compound & method & estimated depth of the Ce³⁺ 5d level below the conduction band edge [eV] \\
\hline
Y$_2$Hf$_2$O$_7$ pyrochlore & PBEsol, at the ground state's structure & -0.37 \\